With PBEsol (partly with r2SCAN force constants) + T-matrix and Boltzmann transport, we obtain for Br substituting for C in 3C-silicon carbide (F-43m) (q = +3, defect density 1×10²⁰ cm⁻³, without phonon-carrier scattering) (remark: the same calculation in r2SCAN missed its lab check on dopants that give free carriers; the defect's scattering is probably a little low; may not be converged in the phonon mesh; from a small supercell, whose images affect the defect strongly) a lattice contribution to the thermal conductivity at 200 K of 258 W/m·K, a lattice contribution to the thermal conductivity at 400 K of 145 W/m·K and a lattice contribution to the thermal conductivity at 600 K of 104 W/m·K.